First-principles data

Ti$_3$Ru$_3$Ir$_2$RhAl$_3$ in Imm2, #44 by PET-OMat-S (machine-learned potential) => cell volume per atom 14.1 Å³ per atom
MgCu2Se2 in R-3m by WC (remark: doubtful: it includes the strain energy of another functional's geometry) => E$_{form}$ -0.52 eV/atom